Calculated properties

## decomposition of surface-bound SiCl4 to surface-bound SiCl3 and Cl on Si-terminated TaSi2(10-12) bearing an Cl precoverage of 7.9 per nm², lateral cell area: 1.53 nm²
harmonic transition-state theory on r2SCAN+rVV10//rev-vdW-DF2 results
remark: the same calculation in rev-vdW-DF2 missed its lab check on clean surfaces' barriers; the surface itself rearranges; the layer rearranges into a lower form than its reference; the layer has a lower arrangement that the search missed; the barrier may be too high, as the path starts above the reactants' lowest state; counts from the reactant's rearranged layer; the top may be too high, as its layer is in a higher form than the reactant's; may include a further rebuilding of the surface; DFT didn't follow the whole path; may be too fast, as any rise to the separated fragments isn't counted
decadic logarithm of the forward rate coefficient in s⁻¹ at 200 °C: -14.7
decadic logarithm of the forward rate coefficient in s⁻¹ at 300 °C: -10.1
decadic logarithm of the forward rate coefficient in s⁻¹ at 400 °C: -6.9

## single Zn adatom on clean α-Al2O3(0001)
transition-state theory on rev-vdW-DF2 with r2SCAN+rVV10's prefactor results
remark: the same calculation in r2SCAN+rVV10 missed its lab check on barriers; only a scale, as the barrier is under 3 kT
adatom hop rate per path along the easy diffusion direction at 250 °C: 2.3e+11 s⁻¹
adatom hop rate per path along the easy diffusion direction at 400 °C: 4.2e+11 s⁻¹

## BN (F-43m), vacancy on the N sublattice complexed with Be on the B site, charge -1, spin 1/2, about Cs symmetry, nucleus: N with 4 B at 1.54 to 1.56 Å, 1.54 Å from the atom with the most spin, mean of 2 alike
HSE06 results
¹⁴N principal hyperfine coupling constant (smallest in magnitude): 3.05 MHz
¹⁴N principal hyperfine coupling constant (middle by magnitude): 3.18 MHz
¹⁴N HFC tensor principal value of greatest magnitude: 7.11 MHz
core spin-polarisation contribution to the ¹⁴N Fermi contact term: -0.43 MHz

## Si dangling bond back-bonded to three O atoms near the Si(001)/SiO2 interface, model 2, 2.6 Å into the amorphous SiO2 from interface 1, total charge 0, reaction: Si• + H2O → Si-OH + H
r2SCAN+rVV10 + transition-state theory with a kT/h prefactor results
remark: one path at one site in one model; the bonds that change differ from those named; the products have a lower arrangement; not checked against measurements
log10(k_reverse [s⁻¹]) at 125 °C, incl. ZPE: 2.3
log10(k_reverse [s⁻¹]) at 400 °C, incl. ZPE: 6.8

## Al at the Σ3 symmetric tilt GB (coherent twin, plane (112), axis [1-10]) in bcc W, dopant on W site, 2.71 dopant atoms/nm²
LAK + Landauer transport results
remark: the same calculation in r2SCAN missed its lab check on pure metals' clean boundaries; may not be converged
excess specific resistance relative to the clean boundary: 0.71 fΩ m²
Sharvin-corrected specific resistance: 1.82 fΩ m²
mean electron reflection probability: 57.1 %
Landauer–Büttiker conductance per unit area: 0.3142 ×10¹⁵ S/m²

## amorphous InGaZnO4 quenched at 3 K/ps, O atom (of a hydroxyl; neighbours In at 2.14 Å (which has 5 O), In at 2.25 Å (5 O); H at 0.979 Å; 0.98 Å from the defect) at interstitial H (charge +1; as a hydroxyl; nearest metals In at 2.6 Å, In at 2.6 Å, In at 2.6 Å, Zn at 2.7 Å and Zn at 3.0 Å)
r2SCAN results
remark: such values missed their lab check; a learned potential made the glass
¹⁷O quadrupolar coupling constant C_Q: -5.40 MHz
electric-field-gradient (EFG) asymmetry η: 0.48

## W diffusion along the coincidence interface of Ru(0001) with two sheets of graphene, 13:16 surface unit cell match, twist angle 13.9°, graphene strain -1% and -1%
rev-vdW-DF2 results
remark: the same calculation in r2SCAN missed its lab check; an idealized interface
E_m(W_Ru–V_Ru) along [2-1-10]: 2.49 eV
E_m(W_Ru–V_Ru) along [01-10]: 2.49 eV

## aqueous cleavage of the Si-O bond of Si(OH)F2-OH by two HF, associative mechanism, 3 additional explicit waters, preformed etchant complex at 1 mol/L
B3LYP-D4/C-PCM results
remark: this method missed its lab check
G(top) − G(bottom) at 25 °C for the two points that set the ωB97M-V barrier: 41.1 kJ/mol

## a free-standing (101) film of 6 cation layers cut from tetragonal (P42/nmc) HfO2, indexed on a 3.6 × 3.6 × 5.2 Å cell, bare, doped with 1 Nb for Hf and 1 N for O per 45 Å² cell, dopants in the middle layers
r2SCAN+rVV10 results
remark: not checked against measurements; the doped film is only metastable
mean doping-induced bond-vector change in cation layer 1 from the surface, averaged over both faces: 0.04 Å
mean doping-induced bond-vector change in cation layer 2 from the surface, averaged over both faces: 0.07 Å
mean doping-induced bond-vector change in cation layer 3 from the surface, averaged over both faces: 0.12 Å

## amorphous gallium zinc oxide with an atomic Ga:Zn ratio of 2:1, O atom (bonded to 2 Ga and 1 Zn; 3.87 Å from the defect) at interstitial H (charge -1; as a hydroxyl; nearest metals Ga at 2.5 Å, Ga at 2.7 Å, Ga at 3.1 Å, Ga at 3.3 Å and Ga at 3.3 Å)
LAK on r2SCAN geometries results
remark: such values missed their lab check; a learned potential made the glass; metals trap two of the electrons; includes a lasting rearrangement of the glass
¹⁷O quadrupolar coupling constant C_Q: 5.82 MHz

## substitutional Mg_Hf in an a-HfO2/a-SiO2 stack between TiN(001) electrodes with an O excess of 1.7 nm⁻², distance 2.5 Å to the electrode's outermost atomic plane, interface 1 with amorphous HfO2, bonds to 1 N + 6 O, 8.6×10¹³ cm⁻²
PBEsol results
remark: one site in one model; only its sign was checked against measurements
electron barrier shift (positive for an increase in effective work function): 0.26 eV

## amorphous In2O3, O atom (bonded to 4 In at 2.10 to 2.34 Å) (the higher in coupling of 2 such), defect-free, quenched sample 6
LAK on r2SCAN geometries results
remark: such values missed their lab check; a learned potential made the glass
¹⁷O quadrupolar coupling constant C_Q: 1.86 MHz

## otherwise clean Si0.25Ge0.75(001)-2×1, band of the bend of SiH bonded to three Ge (2 modes per cell) at the reacting site before the step H* + H* → H2(g) (at neighbouring atoms of two dimers in one row (Si-H and Si-H)), A_cell = 2.5 nm²
PBEsol results
ω_harm (intensity-weighted mean): 573 cm-1

## vacancy on the Ge site near the interface of SiO2 and relaxed Si0.25Ge0.75 (001), 4.7 Å into Si0.25Ge0.75 from interface no. 2, site having 3 Ge and 1 Si atoms as bonding partners
HSE06 results
remark: one site in one model; a broken-symmetry spin state
total spin magnetic moment (q = -2): 0.00 μ_B
nearest Ge–Ge spacing across the vacancy for q = -2: 3.36 Å
Hirshfeld spin population of the most spin-polarized atom, Ge, charge state -2: 0.35 μ_B

## interstitial Mn in organosilicate glass (SiCOH) with a methyl-to-Si ratio of 1, net charge 0, mean of the cells
PBEsol on r2SCAN geometries results
remark: not checked against measurements; the glass is a bond-switching model; an electronic state is unsure
migration barrier over 10 Å from the lowest-energy site: 1.98 eV

## decomposition of surface-bound CH3CH2OH to surface-bound CH3CH2O and H on Mo(110) with 3.6 coadsorbed PF3 per nm², lateral cell area: 1.12 nm²
rev-vdW-DF2 results
remark: this method missed its lab check on clean surfaces' barriers
transition-state energy relative to the adsorbed reactant: 0.32 eV
reverse activation energy relative to the separately adsorbed products: 1.71 eV
change in apparent activation energy relative to the clean surface, both measured from the gas phase: -0.26 eV

## the aqueous oxidation of the Ge-Ge bond of GeH2(GeH3)-GeH3 (a cluster model of germanium) by H2O2, 6 further explicit waters, etchant at 1 mol/L, one-step oxidation
ωB97M-V/C-PCM//B3LYP-D4 results
remark: this method missed its lab check
G_rel of the reactant complex (RC) at 25 °C, with the infinitely separated reactants set to zero: 42.0 kJ/mol
Gibbs free energy of activation from the separated reactants, 2 × Ge–O formed, Ge–Ge and O–O broken, T = 25 °C: 184.8 kJ/mol
ΔG_PC relative to isolated reactants (T = 25 °C): -311.9 kJ/mol

## Ru substituting for Si at the coincidence interface of C54 TiSi2(001) with bcc Ta(110), substituting for Si 2.3 Å from the interface plane, one solute atom per 1.18 nm², matched at 6:15 surface cells, rotated by 10.7°, Ta strained by 1.6% and 0.2%, with a the shortest axis and c the longest
r2SCAN results
remark: not checked against measurements; an idealized interface, with no sites tried inside the Ta; the solute relaxes over 1 Å off that site
E_seg vs. substitutional solute in bulk TiSi2 (E_seg < 0: segregation favored): -2.04 eV

## H interstitial in an amorphous In-Ge mixed oxide (In:Ge = 5:1 by moles of metal), sample-averaged
HSE06 + transition-state theory with r2SCAN prefactors results
remark: a learned potential made the glass; the activation energy is too high, to judge by measurements on In-Ga-Zn oxides
log₁₀ D_q (cm² s⁻¹), q = +1, at 100 °C: -16.7
log₁₀ D_q (cm² s⁻¹), q = +1, at 200 °C: -13.5
log₁₀ D_q (cm² s⁻¹), q = +1, at 300 °C: -11.5
log₁₀ D_q (cm² s⁻¹), q = +1, at 400 °C: -10.1

## a-Ta72C18N10, melt-quenched, frozen ions
LDA + Kubo-Greenwood on PBEsol geometries results
remark: the same calculation in r2SCAN missed its lab check on glasses; a learned potential made the glass
residual resistivity: 177 μΩ cm

## low-cristobalite SiO2(101) with 4.9 NH2 per square nanometre, etch step (*O)3SiF + H2O(g) → (*O)2SiF(OH) + *OH (H2O breaking the Si-O back bond), 1.63 nm² slab model
transition-state theory on HSE06-D3(BJ)//r2SCAN+rVV10 results
remark: r2SCAN+rVV10 missed its lab check on barriers; the surface is metastable, as it has a lower form
log10 of the reaction rate per free site in s⁻¹ from the gas phase at 1 Torr and 25 °C: -14.6
log10 of the reaction rate per free site in s⁻¹ from the gas phase at 1 Torr and 250 °C: -7.7
log10 of the reaction rate per free site in s⁻¹ from the gas phase at 1 Torr and 600 °C: -4.0
common logarithm of the rate coefficient in s⁻¹ for crossing the barrier from the adsorbed state at 25 °C: -11.6
common logarithm of the rate coefficient in s⁻¹ for crossing the barrier from the adsorbed state at 250 °C: -1.6
common logarithm of the rate coefficient in s⁻¹ for crossing the barrier from the adsorbed state at 600 °C: 3.6

## Sn_1 on Ni(111)
RPBE results
closest Ni separation at the energetically most favourable adsorption site: 2.57 Å
vertical distance above the outermost atom of the clean surface, at the minimum-energy site: 2.12 Å
Bader charge in the most favourable adsorption site: 0.45 e
magnitude of the Hirshfeld atomic spin population N↑ − N↓ of the adatom at the minimum-energy site: 0.12 μ_B
ΔE_hcp-fcc: 0.006 eV

## oxygen interstitial (O_i) in a-In-Ga-Zn-O with In:Ga:Zn = 2:1:3, at a site where it rests at charge 0 as a peroxide ion, with O bonded to Zn at 2.01 Å, Ga at 2.13 Å, Zn at 2.39 Å, and O bonded to Zn at 1.98 Å, Zn at 2.09 Å, In at 2.50 Å
DD-PBE0 results
remark: a learned potential made the glass; not checked against measurements, and a related check on crystals missed; a single hole may be bound too weakly; one site in one model; includes a lasting rearrangement of the glass
effective U parameter (correlation energy): -0.65 eV

## clean aluminum (111) surface, ordered monolayer of the sulfonic acid C8H18O3S (R-SO3H → RSO3* + ½ H2, R = octyl), Γ = 3.63 molecules nm⁻², 1/cell
BEEF-vdW on rev-vdW-DF2 geometries results
remark: not checked against measurements; a thicker slab binds a little more weakly
reaction energy per molecule relative to the uncoated surface and gas-phase molecules (negative = favorable): -2.59 eV